Calculated properties

ZnInGaO4 (indium gallium zinc oxide) (#160), point defect Nb_In, ordered model, q = +2, n_def = 1×10²⁰ cm⁻³, without phonon-carrier scattering / r²SCAN + T-matrix and Boltzmann transport (remark: this method missed its lab check on dopants that give free carriers; the defect's scattering is probably a little low; the change in the bonds probably reaches beyond the atoms calculated; the real, disordered material conducts heat much less well) / in-plane (⊥ c) lattice thermal conductivity at 300 K: 22.0 W m-1 K-1 / κph(300 K) along c: 17.1 W m-1 K-1
α-cristobalite SiO2(101) with 4.9 single silanols per nm², C atom (in a molecule with no bond to the surface; bonded to O and 2 C; one of 2 alike) of intact adsorbed 2,2,6,6-tetramethyl-3,5-heptanedione (enol), coverage 0.61 per nm² / r²SCAN on r²SCAN+rVV10 geometries / ground-state QTAIM charge of C: 0.44 e / Bader charge of C with the core hole (hole charge included): -0.48 e / number of electrons gained by the adsorbate on core-hole formation from Bader analysis, which overestimates the charge transfer: 0.06 / highest minus lowest initial-state C 1s core-level shift (CLS) among like atoms: 0.07 eV